First-principles data

| Formula | Symmetry | Case | Theory | Remark | Result |
|---|---|---|---|---|---|
| AlN(0001) surface terminated by NH2 on three quarters of the top Al and by NH3 on the remaining quarter | - | reaction Ru(cymene)(chd) → Ru(cymene)* + chd (Ru(cymene)(chd) = (1,3-cyclohexadiene)(p-cymene)ruthenium), in-plane cell area 1.00 nm², pressure of the gas 10 Pa | transition-state theory on rev-vdW-DF2//r²SCAN+rVV10 | this method missed its lab check on sticking probabilities; a lower path may exist; an upper limit; crowded by its periodic images; from a constrained structure, not a true saddle; the polar slab has an unscreened field; with estimated vibrations | Arrhenius activation energy Ea with the adsorbed state as initial state, T = 250 °C 2.73 eV; log10 of the first-order rate constant for reaction of the adsorbed species, in s⁻¹, at 250 °C -14.4 |
| Al substituting for Si at the Σ5 (310)[001] symmetric tilt grain boundary in fluorite NiSi2 | - | solute coverage of one atom per 0.92 nm² | RPBE | not checked against measurements | solute binding energy at the most stable site relative to a substitutional site in bulk NiSi2, negative if bound 0.00 eV |
| Pca2₁ ZrO2 with 9.38% Cd on cation sites, compensated by vacancies on 4.69% of O sites | - | zero stress, one Zr29Cd3O61 special quasirandom structure (SQS) | PBEsol | not checked against measurements; the polar phase is strongly distorted | lattice parameter a 5.227 Å; b-axis lattice constant 5.075 Å; c-axis lattice constant 5.127 Å |
| gas-phase DEA reaction WOBr + e⁻ → WO⁻ + Br | - | - | PBE0-D3(BJ)//ωB97X-D3(BJ) | not checked against measurements | 0 K thermochemical limit for the reaction 3.04 eV |
| Cl/Si(001)-(2×1) | - | reaction GeH4(g) + Cl* → H* + GeH3Cl(g) (exchange with a surface group; the two bonds swap partners) at a surface Ge atom next to Si, A = 2.36 nm² per surface cell | rev-vdW-DF2//r²SCAN+rVV10 | not checked against measurements | Ea (relative to the adsorbed state) 1.29 eV; apparent barrier referenced to separated reactants 1.16 eV; reverse activation energy from the adsorbed products 1.06 eV; energetic span δE, max(Ej − Ei) with state j after state i, desorption included 1.29 eV |
| o-phase Hf0.5Zr0.5O2 with W(001) top and bottom electrodes and 6.0 added O per nm² | - | O atom (bonded to 1 Al at 1.80 Å, 1 W at 2.01 Å and 1 Zr at 2.20 Å; bonded to the added Al; 1.9 Å into the orthorhombic Hf0.5Zr0.5O2 from the electrode's outer plane that the polarization points towards) at Al on Zr's site (3.1 Å into the orthorhombic Hf0.5Zr0.5O2 from the electrode's outer plane that the polarization points towards) in a stack | PBEsol ΔSCF on r²SCAN geometries | atoms' shifts narrowly missed their lab check; one small model of the interface; the stack has a lower, rebuilt form | O 1s binding energy shift with respect to the same atom without the defect -0.83 eV; ΔEB^initial(O 1s) vs. the same atom without the defect -1.11 eV; contribution of final-state screening to the oxygen 1s XPS shift compared with the same atom without the defect 0.28 eV |
| monoclinic HfO2 | P21/c | Ru on Hf's site, charge 0, spin 1, about C1 symmetry, nucleus: Hf with 7 O at 2.04 to 2.22 Å, 3.16 Å from the atom with the most spin | r²SCAN on HSE06 geometries | hardly checked against measurements for such a metal; the isotropic part lacks core polarization | A_iso(¹⁷⁷Hf) 9.49 MHz; ¹⁷⁷Hf anisotropic hyperfine parameter b (A∥ = a + 2b) 0.53 MHz |
| gaseous W(CO)4(PF3) | - | name: tetracarbonyl(trifluorophosphine)tungsten | binary-encounter-Bethe (BEB) theory on Hartree-Fock orbitals with an ωB97M-V threshold | not checked against measurements; its ionization threshold is unsure; Hartree-Fock's electronic state may differ from DFT's | peak total electron-impact ionisation cross-section 20.1 Å²; electron ionization (EI) cross-section peak energy 94 eV |